{"formula": "SrIn2P2", "sg": "P63/mmc", "case": "-3% uniaxial strain along [0001]", "xc": "HSE06@PBE", "calculated band gap [eV]": 0.78}
{"formula": "Al₃O₁₂Y₅", "sg": "No. 2", "case": "with the lattice vectors of Al₃In₅O₁₂", "xc": "PBE", "calculated band gap [eV]": 5.33}
{"formula": "Al₂Ga₃InP₆", "sg": "No. 6", "case": "[010] axis strained uniaxially by +1.5%", "xc": "PBE", "calculated band gap [eV]": 1.51}
{"formula": "AlGeMo", "sg": "No. 153", "xc": "SCAN", "calculated band gap [eV]": 0.00}
{"formula": "aluminium niobate", "sg": "No. 44", "case": "+3% biaxial strain parallel to (001)", "xc": "HSE06@PBE", "calculated band gap [eV]": 5.65}
{"formula": "indium(III) fluoride", "sg": "No. 221", "case": "with the lattice vectors of ScF₃", "xc": "PBE", "calculated band gap [eV]": 4.35, "experimental value": "unstrained InF3 (R-3c): band gap = 8.2 eV"}
{"formula": "ordered In₀.₅Ga₀.₅As₀.₇₅Sb₀.₂₅", "sg": "No. 8", "xc": "r2SCAN", "calculated band gap [eV]": 0.00}
{"formula": "arsenous chloride", "sg": "No. 19", "case": "[001] axis strained uniaxially by -1%", "xc": "HSE06@PBE", "calculated band gap [eV]": 4.89}